| formula | space group | functional | remark | heat of formation [eV atom⁻¹] | measured |
|---|---|---|---|---|---|
| NaBi | P4/mmm, #123 | DFT-PBEsol | doubtful: it includes the strain energy of another functional's geometry | -0.31 | formation enthalpy = -15.6 kcal/mol, or -0.338 eV/atom (298 K) |